- K2CdO2 (Pbcn): r²SCAN elastic constant (C11) 60.2 GPa, elastic constant (C12) 35.6 GPa, elastic constant (C13) 31.9 GPa, elastic constant (C22) 65.2 GPa, elastic constant (C23) 34.4 GPa, elastic constant (C33) 99.3 GPa
- F$_{6}$VZr (Fm$\bar{3}$m): r2SCAN+U elastic constant (C11) 221 GPa, elastic constant (C12) 12.3 GPa, elastic constant (C44) 13.3 GPa
- dicalcium ferrite (Pnma): r2SCAN+U elastic constant (C44) 68.6 GPa, elastic constant (C55) 53.3 GPa, elastic constant (C66) 65.6 GPa
- Al$_{2}$NiPt$_{6}$ (Fmmm): r²SCAN elastic constant (C44) 82.5 GPa, elastic constant (C55) 138 GPa, elastic constant (C66) 92.0 GPa
- Al$_{8}$Ga$_{2}$Hf (Immm): r²SCAN elastic constant (C11) 130 GPa, elastic constant (C12) 62.6 GPa, elastic constant (C13) 59.2 GPa, elastic constant (C22) 126 GPa, elastic constant (C23) 76.1 GPa, elastic constant (C33) 146 GPa
- GeScSe$_{3}$ (Cmc2$_{1}$): r2SCAN+rVV10 (remark: elastically unstable) elastic constant (C44) -5.4 GPa, elastic constant (C55) 34.9 GPa, elastic constant (C66) 4.6 GPa
- Pd2Zn2In (P4/mbm): r²SCAN elastic constant (C11) 166 GPa, elastic constant (C12) 116 GPa, elastic constant (C13) 102 GPa, elastic constant (C33) 123 GPa, elastic constant (C44) 51.7 GPa, elastic constant (C66) 31.6 GPa
- Ga$_{2}$PtRu (P4/mmm): r²SCAN elastic constant (C11) 283 GPa, elastic constant (C12) 199 GPa, elastic constant (C13) 152 GPa, elastic constant (C33) 340 GPa, elastic constant (C44) 63.0 GPa, elastic constant (C66) 80.0 GPa
- Ag$_{2}$Al$_{5}$La (Immm): r²SCAN elastic constant (C11) 142 GPa, elastic constant (C12) 59.5 GPa, elastic constant (C13) 53.0 GPa, elastic constant (C22) 156 GPa, elastic constant (C23) 57.1 GPa, elastic constant (C33) 145 GPa
- C$_{3}$N$_{4}$Zr$_{8}$ (C2/m): r²SCAN elastic constant (C11) 457 GPa, elastic constant (C12) 113 GPa, elastic constant (C13) 114 GPa, elastic constant (C22) 448 GPa, elastic constant (C23) 115 GPa, elastic constant (C33) 450 GPa
- Y$_{5}$Zn (C2/m): r²SCAN elastic constant (C46) -4.1 GPa
- Pd2Pt (P-3m1): r²SCAN elastic constant (C11) 313 GPa, elastic constant (C12) 167 GPa, elastic constant (C13) 153 GPa, elastic constant (C33) 309 GPa, elastic constant (C44) 48.5 GPa, elastic constant (C14) -22.8 GPa
- Mo$_{4}$Nb$_{5}$Ti$_{2}$ (C2/m): r²SCAN elastic constant (C44) 16.8 GPa, elastic constant (C55) 50.4 GPa, elastic constant (C66) 37.0 GPa, elastic constant (C15) 3.5 GPa, elastic constant (C25) 7.5 GPa, elastic constant (C35) 16.1 GPa
- KYSiS4 (P21): r²SCAN elastic constant (C46) -0.3 GPa
- Ge$_{2}$Sc$_{5}$Te$_{2}$ (Cmce): r²SCAN elastic constant (C44) 38.5 GPa, elastic constant (C55) 46.1 GPa, elastic constant (C66) 35.7 GPa
- AgCCoSc$_{2}$ (P4/mmm): r²SCAN elastic constant (C11) 247 GPa, elastic constant (C12) 40.0 GPa, elastic constant (C13) 58.0 GPa, elastic constant (C33) 332 GPa, elastic constant (C44) 52.7 GPa, elastic constant (C66) 49.1 GPa
- InGaSeS2 (Cmc21): r2SCAN+rVV10 elastic constant (C44) 10.4 GPa, elastic constant (C55) 29.5 GPa, elastic constant (C66) 14.3 GPa
- Al$_{5}$MgPt$_{6}$ (C2/m): r²SCAN elastic constant (C46) 0.8 GPa
- NZP-type As$_{3}$KO$_{12}$Zr$_{2}$: r²SCAN elastic constant (C11) 153 GPa, elastic constant (C12) 82.7 GPa, elastic constant (C13) 79.2 GPa, elastic constant (C33) 131 GPa, elastic constant (C44) 51.1 GPa, elastic constant (C14) -13.2 GPa
- CaMn2O2(PO4)2 (Fddd): r2SCAN+U elastic constant (C11) 284 GPa, elastic constant (C12) 116 GPa, elastic constant (C13) 88.7 GPa, elastic constant (C22) 232 GPa, elastic constant (C23) 63.8 GPa, elastic constant (C33) 240 GPa
- Pd$_{6}$Pt$_{2}$V (Fmmm): r²SCAN elastic constant (C44) 91.2 GPa, elastic constant (C55) 103 GPa, elastic constant (C66) 101 GPa
- NdAuAs2 (Pnma): r²SCAN elastic constant (C11) 100 GPa, elastic constant (C12) 62.4 GPa, elastic constant (C13) 36.4 GPa, elastic constant (C22) 157 GPa, elastic constant (C23) 61.1 GPa, elastic constant (C33) 107 GPa
- Ag$_{2}$GeLaSi (I4mm): r²SCAN elastic constant (C11) 158 GPa, elastic constant (C12) 50.9 GPa, elastic constant (C13) 66.6 GPa, elastic constant (C33) 147 GPa, elastic constant (C44) 66.7 GPa, elastic constant (C66) 46.1 GPa
- C4H14Cl4HgN2 (P21/c): r2SCAN+rVV10 elastic constant (C11) 41.1 GPa, elastic constant (C12) 13.5 GPa, elastic constant (C13) 19.0 GPa, elastic constant (C22) 33.4 GPa, elastic constant (C23) 16.8 GPa, elastic constant (C33) 26.8 GPa